formula & space group & observed & theory & remark & formation energy from the elements [eV atom⁻¹] \\
\hline
sillimanite (Al$_{2}$SiO$_{5}$) & Pnma, No. 62 & formation enthalpy = -2587.8 kJ/mol (sillimanite, 298 K) & DFT-LDA & doubtful: it includes the strain energy of another functional's geometry & -3.34 \\